Simulation summary

When a rhenium atom occupying a tin lattice site in Cu3Au-type Pt3Sn (1 in 8) is calculated with r2SCAN, the density of states within about 0.4 eV of the Fermi level is 0.440 states/eV per atom, the spin polarisation near the Fermi level is 10.80 % and the largest spin moment on one atom is 1.633 μB.

When Fe substituting for Mn in Na2MnTiS4 in P2/m (1 in 4) is calculated with PBEsol, the density of states within about 0.4 eV of the Fermi level is 0.473 states/eV per atom and the largest spin moment on one atom is 3.752 μB.

We ran PBEsol on neutral interstitial nitrogen in Ir in C2/m (27-atom cell) and found that its density of states within about 0.4 eV of the Fermi level is 0.986 states/eV per atom.

When a neutral vacant indium site (next to 2 Sb and 4 Se) in In4SbSe3 in I4/mmm (32-atom cell) is calculated with MS1, the density of states within about 0.4 eV of the Fermi level is 0.293 states/eV per atom.

We ran LAK on PtPd3Te8 in C2/m and found that its density of states within about 0.4 eV of the Fermi level is 0.437 states/eV per atom.

We ran PBEsol on a neutral vacant oxygen site in Nb5Pt3O in P63/mcm (36-atom cell) and found that its density of states within about 0.4 eV of the Fermi level is 0.746 states/eV per atom.

When Ba2Pd6CuP in R-3m is calculated with r2SCAN, the density of states within about 0.4 eV of the Fermi level is 0.375 states/eV per atom.

When Ca3Ga5 in P21/m is calculated with r2SCAN+D3(BJ)-ATM, the density of states within about 0.4 eV of the Fermi level is 0.266 states/eV per atom.

We ran PBEsol on a carbon atom occupying a nitrogen lattice site (next to 3 Ta and 3 V) in ordered Ta0.5Nb0.5VN2 in P-6m2 (1 in 16) and found that its density of states within about 0.4 eV of the Fermi level is 0.353 states/eV per atom.

We ran r2SCAN on Mn3Co2Pt2Ni5 in Pm and found that its density of states within about 0.4 eV of the Fermi level is 0.613 states/eV per atom, its spin polarisation near the Fermi level is -39.78 % and its largest spin moment on one atom is 3.784 μB.

We ran PBEsol on ScPt2Zn2Ga2 in R-3m and found that its density of states within about 0.4 eV of the Fermi level is 0.411 states/eV per atom.

When an aluminum atom occupying a zinc lattice site (site 1 of 3) in Sr2Pt3Zn4In in C222 (1 in 12) is calculated with r2SCAN, the density of states within about 0.4 eV of the Fermi level is 0.402 states/eV per atom.

When MgCd3Ga5 in Fmm2 is calculated with HISS, the density of states within about 0.4 eV of the Fermi level is 0.331 states/eV per atom and the energy of mixing from MgCd8 and MgGa8 in the I4/mmm structure is 33.13 meV/atom.

When a cadmium atom occupying an yttrium lattice site (next to 1 Sn and 5 Te) in Y4SnTe4 in C2/m (4.17% Cd) is calculated with LDA, the density of states within about 0.4 eV of the Fermi level is 0.200 states/eV per atom.

When a lutetium atom occupying a gadolinium lattice site in C15 GdNi2 (1 in 8) is calculated with optB88-vdW+U, the density of states within about 0.4 eV of the Fermi level is 0.629 states/eV per atom, the spin polarisation near the Fermi level is 11.30 %, the net spin moment of the cell is 49.98 μB and the largest spin moment on one atom is 6.946 μB.

When a tantalum atom occupying a tungsten lattice site in WIr3 in Pm-3m (1 in 8) is calculated with vdW-DF2, the density of states within about 0.4 eV of the Fermi level is 0.741 states/eV per atom.

When a neutral gold-on-indium antisite defect in HfAu6In in C2/m (32-atom cell) is calculated with PBEsol, the density of states within about 0.4 eV of the Fermi level is 0.302 states/eV per atom.

When Ca2Cu4AlGe3 in C222 is calculated with r2SCAN, the density of states within about 0.4 eV of the Fermi level is 0.370 states/eV per atom.

We ran rSCAN on ordered NbWGe1.5Si2.5 in Pmm2 and found that its density of states within about 0.4 eV of the Fermi level is 0.260 states/eV per atom.

We ran rVV10 on ordered PtSe1.5Te0.5 in C2/m and found that its density of states within about 0.4 eV of the Fermi level is 0.342 states/eV per atom.

When W2FeB2 in P4/mbm is calculated with HSE06, the density of states within about 0.4 eV of the Fermi level is 0.322 states/eV per atom, the spin polarisation near the Fermi level is 16.18 % and the largest spin moment on one atom is 2.620 μB.

We ran MVS on a mercury atom occupying a gallium lattice site (3-fold site) in Ga2AlN2P in P63mc (25% Hg) and found that its density of states within about 0.4 eV of the Fermi level is 0.168 states/eV per atom.

We ran r2SCAN on Zr5TaZn4 in P4/mmm and found that its density of states within about 0.4 eV of the Fermi level is 0.710 states/eV per atom.

When a neutral vacant magnesium site in Ca6MgGa in I4/mmm (32-atom cell) is calculated with PBEsol, the density of states within about 0.4 eV of the Fermi level is 0.938 states/eV per atom.